Calculated properties

| formula | symmetry | system | theory | result |
|---|---|---|---|---|
| NbMo2Co3 | P-6m2 | - | LDA | electronic density of states near the Fermi level (within about 0.4 eV) 1.190 states/eV per atom; spin polarization around the Fermi energy -6.57 %; maximum local spin moment 0.441 Bohr magnetons |
| Al$_2$CuCo$_2$ | I4mm, tetragonal | - | PBEsol | E$_f$ -0.37 eV/atom |
| MoTeSeF | P2/m, monoclinic | superlattice period 1 + 1 | PET-MAD-S 1.6 (machine-learned potential) | compression modulus 91 GPa |
| AuNi$_4$ | Immm, orthorhombic | - | EAM (force field) | G$_H$ 49.03 GPa; aggregate Young's modulus Y (VRH) 132.2 GPa; Poisson's ratio (Voigt–Reuss–Hill average) 0.348; longitudinal sound speed in the polycrystalline material 4.220 km s⁻¹; transverse wave speed c$_T$ in a polycrystalline solid 2.039 km s⁻¹; Debye temperature Θ$_D$ from the average sound velocity 296.7 K |